## cubic diamond (carbon), Be_C-V_C, charge -3, spin 1/2, about Cs symmetry, nucleus: C with 3 C at 1.49 to 1.52 Å, with the most spin, mean of 2 alike
hybrid DFT (HSE06) results
carbon-13 contact hyperfine coupling: 209 MHz
b(¹³C) (where A∥ = a + 2b): 37.3 MHz
Voronoi atomic spin population ρ: 0.346 electrons
net s-electron spin within the atom's projector augmented-wave sphere: 0.035 electrons
spin-up minus spin-down p occupation in the atom's PAW sphere: 0.207 electrons

## 4H-silicon carbide (P6_3mc), C_Si-Ga_Si, 4H polytype, charge 0, spin 1/2, on the hexagonal site of Si and the quasi-cubic site of Si, about Cs symmetry, nucleus: C with 4 Si at 1.89 Å, 6.3 Å from the atom with the most spin, mean of 2 alike
hybrid DFT (HSE06) results
carbon-13 contact hyperfine coupling: 3.32 MHz
b(¹³C) (where A∥ = a + 2b): 3.08 MHz
Voronoi atomic spin population ρ: 0.026 electrons
net s-electron spin within the atom's projector augmented-wave sphere: 0.001 electrons
spin-up minus spin-down p occupation in the atom's PAW sphere: 0.017 electrons